{"formula": "low-density a-InGaZnO₄ (ρ = 5.24 g/cm³)", "case": "O atom (neighbours Ga at 1.89 Å (which has 4 O), In at 2.25 Å (5 O), In at 2.29 Å (5 O), In at 2.36 Å (5 O); 2.66 Å from the defect) at an O vacancy (charge +2; the missing O was bonded to 1 In, 1 Ga and 1 Zn; nearest metals In at 2.2 Å, Zn at 2.7 Å, Ga at 2.8 Å, Zn at 3.0 Å and Zn at 3.2 Å), smeared by 1 eV, energy axis anchored to the peak position measured for ZnO", "xc": "LAK with a full core hole on r²SCAN geometries", "remark": "such values missed their lab check; a learned potential made the glass", "O K-edge absorption onset at a cross section of 0.25 Mb [eV]": 531.15, "absorption-weighted mean photon energy ⟨E⟩ at the O K edge from 528 to 548 eV [eV]": 538.38, "oxygen K-edge absorption peak energy (1st of 4 peaks) [eV]": 532.1, "energy of the 2nd of 4 maxima in the oxygen K-edge X-ray absorption spectrum [eV]": 536.1, "O K-edge photoabsorption peak location (no. 3 of 4) [eV]": 539.7, "X-ray absorption peak energy E_p (O K edge, 4th of 4 peaks) [eV]": 543.2}